Computed values

Cu5Pd6Te (space group Immm)
functional: DFT-r2SCAN
shear modulus: 43.8 GPa
Young's modulus: 120 GPa
Poisson ratio: 0.37
density: 10.6 g/cm³
hydrostatic bulk modulus: 158 GPa
universal anisotropy index: 3.2

MnNb2 (space group I4/mmm)
functional: DFT-r2SCAN
shear modulus: 75.4 GPa
Young's modulus: 202 GPa
Poisson ratio: 0.34
density: 8.55 g/cm³
hydrostatic bulk modulus: 209 GPa
universal anisotropy index: 0.20

V2FeGe (space group Ama2)
functional: DFT-r2SCAN
shear modulus: 101 GPa
Young's modulus: 254 GPa
Poisson ratio: 0.25
density: 7.52 g/cm³
hydrostatic bulk modulus: 172 GPa
universal anisotropy index: 0.25

Y3Ag4InS8 (space group R-3m)
functional: r2SCAN+rVV10
shear modulus: 16.1 GPa
Young's modulus: 45.1 GPa
Poisson ratio: 0.40
density: 5.34 g/cm³
hydrostatic bulk modulus: 73.5 GPa
universal anisotropy index: 4.8